hexagonal GaN, Tc-for-Ga substitution, charge +1, spin 1/2, about Cs symmetry, nucleus: Ga with 4 N at 1.93 to 1.99 Å, 3.21 Å from the atom with the most spin, mean of 2 alike by HSE06 (remark: the isotropic part lacks core polarization) => isotropic ⁶⁹Ga hyperfine coupling a 70.7 MHz, axial ⁶⁹Ga hyperfine coupling b (A∥ = a + 2b) 5.34 MHz